Compound & Space group & Case & Functional & Remark & Result & measured \\
\hline
γ-copper monoiodide & F-43m & - & r2SCAN+rVV10 & - & bulk elastic modulus 47 GPa & bulk modulus = 35.5 GPa \\
Ru4AlGe3 & P4/mmm & (103) surface & DFT (r2SCAN) & - & vacuum work function 4.59 eV & - \\
magnesium zirconium trioxide & R-3 & ion: Cu, by: interstitial, directions: 1 & HSE06 (on a learned potential's structures, which DFT didn't relax again where its forces were small, with any size correction from that potential's own relaxations, and in HSE06's lattice) & - & E_m (Cu_i, lowest-barrier path, HSE06) 1.362 eV & - \\
YRh4Ge2 & Pnma & - & DFT (r2SCAN) & - & atomic volume 15.5 Å3/atom & - \\
ordered ZnSe0.25S0.75 & I-42m & - & r2SCAN+rVV10 & - & atomic volume 20.1 Å3/atom & - \\
Y2Cu2Pb (201) & P4/mbm & - & DFT (r2SCAN) & on (201), O next to Y, H to Cu and Y & activation barrier E_a for H2O(ads) dissociation calculated with the r2SCAN functional 0.25 eV; transition-state energy E_TS for dissociative adsorption of H2O (r²SCAN) -0.7 eV; dissociative chemisorption energy of H2O with fragments on neighbouring sites at the r²SCAN level -2.38 eV & - \\
Pd5Zn2P & Pbam & - & DFT (r2SCAN) & - & magnetization M 0.00 μB/atom & - \\
BaCrF5 & P212121 & - & r2SCANh & - & computed energy gap 5.15 eV & - \\
Dy4Pd3AgBi4 & P-43m & - & DFT (r2SCAN) & - & atomic volume 25.2 Å3/atom & - \\
LaNi6Si4 & P-6m2 & - & DFT (r2SCAN) & - & ρ_calc 7.01 g cm⁻³; energy above the convex hull of competing phases 49 meV per atom; atomisation energy per atom 5.20 eV per atom; density of states at the Fermi level 0.54 per eV per atom & - \\
Bi3SbTe6 & P21/m & - & HSE06+D3 & - & magnetization M 0.00 μB/atom & - \\
Mg2HgS3 & Cmc21 & - & r2SCAN+rVV10 & - & bulk elastic modulus 61 GPa & - \\
Ca3PdN & Pnma & neutral vacant nitrogen site (VN), N-rich & DFT (r2SCAN) & - & E_f 2.20 eV & - \\
tsumgallite (gallium oxide hydroxide) & - & - & DFT (r2SCAN) & - & high-frequency dielectric constant ε_∞ (r2SCAN) 3.49 & - \\
ordered Mg0.5Hg0.5Te & I-42d & - & hybrid DFT (HSE06) & - & computed energy gap 1.63 eV & - \\
CeMoO4 & C2/c & - & r2SCAN+U & - & atomic volume 12.6 Å3/atom & - \\